hcp Pt (P63/mmc) was studied in CHGNet 0.3.0 (machine-learned potential), where its energy relative to fcc equals 4.28 meV atom⁻¹.
Within PET-OMat-S (machine-learned potential), nickel (Im-3m) is found to have an energy relative to fcc of 90.23 meV atom⁻¹.
Within DFT-PBEsol, aluminum (I4/mmm) (remark: doubtful: it includes the strain energy of another functional's geometry) is found to have an energy relative to fcc of 73.99 meV atom⁻¹.